First-principles data

formula; symmetry; case; functional; remark; rigid ΔW_sep per Li atom (doped minus pure crystal) [eV]; σ_max of the rigid traction–separation curve (estimated at the r²SCAN peak position) [GPa]; estimated change in peak cohesive stress (σ_max − σ_max,pure)/σ_max,pure at the r2SCAN peak-traction opening [%]
Al; Fm-3m; cleavage fracture on a (111) plane decorated with Li_Al substitutional defects, 1 Li per 4 primitive in-plane unit cells (planar density 3.63 × 10¹⁴ cm⁻²), electrically neutral cell, fracture plane between layers initially 2.30 Å apart; RPBE on rescaled r2SCAN geometries; not checked against measurements; -0.17; 10.3; -4.5